Ti2MoRh [Pm-3m] by MACE-MPA-0 (machine-learned potential) -> isotropic aggregate VS 2.853 km/s, Debye temperature ΘD from the average sound velocity 384.7 K
CdGaAsSe [R3m] by DFT-HSE06 (remark: doubtful: it includes the strain energy of another functional's geometry) -> ΔEf -0.56 eV atom⁻¹